Simulation summary

Q: What does DFT-HSE06 give for a (010)-oriented surface of orthorhombic RbNbS₃ (rubidium niobium sulfide) (space group Cmc2₁, orthorhombic) (film thickness 18.2 Å)?
A: The ionization energy is 5.01 eV.